{"compound": "Al2Co9Ge", "space_group": "P-3m1", "method": "DFT (PBEsol)", "magnetic moment [μB/atom]": 0.89}
{"compound": "NiPtPdMn", "space_group": "Pmmm", "method": "DFT (PBEsol)", "magnetic moment [μB/atom]": 1.18}
{"compound": "B2 CuGd", "system": "under 4 GPa", "method": "DFT-LDA", "magnetic moment [μB/atom]": 3.53}
{"compound": "NiPtCo6", "space_group": "P-6m2", "system": "uniaxial strain ε = +2% along [11-20]", "method": "WC", "magnetic moment [μB/atom]": 1.37}
{"compound": "PdCo3", "space_group": "Imm2", "system": "uniaxial strain ε = -1% along [100]", "method": "r2SCAN meta-GGA", "magnetic moment [μB/atom]": 1.46}
{"compound": "MnCd4Se5", "space_group": "R3m", "system": "under 1 GPa", "method": "DFT (PBEsol)", "magnetic moment [μB/atom]": 0.50}
{"compound": "CaCrF4", "space_group": "I4/mcm", "system": "spins ferromagnetic", "method": "AM05+U", "magnetic moment [μB/atom]": 0.67}
{"compound": "ordered MnSe0.5Te0.5", "space_group": "P3m1", "system": "at the lattice parameters of Zn2SeTe", "method": "DFT (PBEsol)", "magnetic moment [μB/atom]": 2.36}